DFT results

| Crystal | Theory | Remark | BDE_298 [kJ mol⁻¹] |
|---|---|---|---|
| gas-phase reaction BMeCl2 → BCl2 + Me | r2SCAN-D4//PBE0-D3(BJ) | not checked against measurements | 409.3 |